r2SCAN+rVV10 run on fluorosilicate glass (SiOF) with 7% F (modelled as Si36F8O68), reaction Si-F + H2 → Si-H + HF of one molecule with one Si-F bond, at one 1.59 Å bond picked as typical, with the attacked Si bonded to 1 F and 3 O, and the leaving F to 1 Si, with the molecule beside it, before it reacts (remark: the glass is a bond-switching model) finished: net charge on the attacked Si by Bader partitioning = 3.28 e, QTAIM charge of the leaving F atom = -0.85 e, Bader effective charge of the attacking H atom from the molecule = -0.01 e, Bader charge of the transferred hydrogen = 0.01 e